First-principles data

scandium oxide [#160] | MACE-MPA-0 (machine-learned potential) | E_form -3.57 eV atom⁻¹ [measured: Sc2O3 (Ia-3): formation enthalpy = -1905 kJ/mol, or -3.949 eV/atom]
Fe2Ba3O5Te [#123] | PBEsol | E_form -1.93 eV atom⁻¹
bridgmanite (magnesium metasilicate) | PBE | E_form -2.58 eV atom⁻¹ [measured: formation enthalpy = -1450 kJ/mol (perovskite, 298 K)]
ordered W0.5Mo0.5N [#51] | PBE | E_form -0.32 eV atom⁻¹
Pt3Zn3AlPb [Amm2] | PW91 (remark: doubtful: it includes the strain energy of another functional's geometry) | E_form -0.32 eV atom⁻¹
ordered Ta0.75Nb0.25N [#15] | r2SCAN | E_form -1.28 eV atom⁻¹
Ge2InSb3Se8 [#21] | rev-vdW-DF2 (remark: doubtful: it includes the strain energy of another functional's geometry) | E_form -0.19 eV atom⁻¹
CuSn2SbCl8 [P4mm] | LDA | E_form -0.76 eV atom⁻¹
PtSnSe4 [#10] | r2SCAN (remark: doubtful: it includes the strain energy of another functional's geometry) | E_form -0.44 eV atom⁻¹
rocksalt zirconium nitride [#225] | revTPSS | E_form -1.87 eV atom⁻¹ [measured: formation enthalpy = -365.3 kJ/mol, or -1.8928 eV/atom (298.15 K)]
MgO [Fm-3m] | WC | E_form -2.88 eV atom⁻¹ [measured: formation enthalpy = -143.9 kcal/mol (rock salt)]
Al2NbTi [#38] | optB88-vdW (remark: doubtful: it includes the strain energy of another functional's geometry) | E_form -0.36 eV atom⁻¹
Sn4Ag3Rh [#10] | PBE (remark: doubtful: it includes the strain energy of another functional's geometry) | E_form -0.06 eV atom⁻¹
PtCo4Fe5 [#123] | optB88-vdW (remark: doubtful: it includes the strain energy of another functional's geometry) | E_form -0.06 eV atom⁻¹
GaScYN3 [#156] | PBE (remark: doubtful: it includes the strain energy of another functional's geometry) | E_form -1.13 eV atom⁻¹
NiIrPd2Ge2 [#187] | PBEsol | E_form -0.31 eV atom⁻¹
VSiC2 [#186] | SCAN (remark: doubtful: it includes the strain energy of another functional's geometry) | E_form 0.01 eV atom⁻¹
LuScTa2O8 [P2] | SevenNet-0 (machine-learned potential) | E_form -3.29 eV atom⁻¹
PdAg4Cd2Zn [R-3m] | BLYP | E_form -0.07 eV atom⁻¹
Ba2NI [#166] | PBEsol | E_form -1.16 eV atom⁻¹
ordered Hg0.5Zn0.5Te [#160] | PBE | E_form -0.30 eV atom⁻¹
K2As2SnS6 [#147] | LDA (remark: doubtful: it includes the strain energy of another functional's geometry) | E_form -0.71 eV atom⁻¹
AlSiGeNbO8 [#119] | MACE-MPA-0 (machine-learned potential) | E_form -2.45 eV atom⁻¹
ordered MgSe0.8Te0.2 [#44] | PET-OMAD-S (machine-learned potential) | E_form -1.13 eV atom⁻¹